Simulation summary

r2SCAN gives GdCo2B2 (space group I4/mmm) a calculated density of 8.21 g/cc, a formation energy with respect to competing phases of -82 meV atom⁻¹, a cohesion energy of 5.66 eV atom⁻¹ and a DOS(E_F) of 0.33 per eV per atom.
r²SCAN+U+rVV10 gives NaAg2MnCl6 (space group C2/m) a calculated density of 3.59 g/cc, a formation energy with respect to competing phases of 42 meV atom⁻¹ and a DOS(E_F) of 0.44 per eV per atom.